Computed values

| formula | system | functional | remark | O 1s binding energy shift in the initial-state approximation, relative to the O mean in the pristine film [eV] | change in the atom's initial-state O 1s binding energy on introducing the defect [eV] |
|---|---|---|---|---|---|
| amorphous InGaZnO4 generated with a cooling rate of 3 K/ps | O atom (neighbours Ga at 1.83 Å (which has 4 O), Zn at 1.89 Å (4 O), Ga at 2.00 Å (4 O), In at 2.65 Å (6 O); 2.06 Å from the defect) at an O vacancy (charge +2; the missing O was bonded to 2 Ga and 1 Zn; nearest metals Ga at 1.9 Å, Zn at 1.9 Å, Ga at 2.0 Å, Zn at 3.2 Å and Zn at 3.3 Å) | r²SCAN | not checked against measurements; a learned potential made the glass; without the cell's charged background, about 0.2 eV higher per unit of positive charge; with the core hole its sign may differ | 0.47 | 0.60 |